Simulation summary

With DFT-PBE, we obtain for LiBiSe$_{2}$ [P4mm] (remark: doubtful: it includes the strain energy of another functional's geometry) an energy of formation of -0.65 eV per atom.
With optB88-vdW, we obtain for InGaSe2 [P-6m2] an energy of formation of -0.55 eV per atom.
Calculations on LiZrNbAg [Pmm2] with SevenNet-l3i5 (machine-learned potential) yield an energy of formation of 0.23 eV per atom.
Calculations on RhPtO4 [Pmmm] with SevenNet-0 (machine-learned potential) yield an energy of formation of -0.63 eV per atom.